Simulation summary

Formula & Space group & Case & Functional & Result \\
\hline
Sc2TiCO2 & P63/mmc & - & r2SCAN meta-GGA & formation energy -2.25 eV atom⁻¹ \\
CsAgTe & R-3 & (10-11) surface & r²SCAN+rVV10 & surface formation energy 0.23 J/m² \\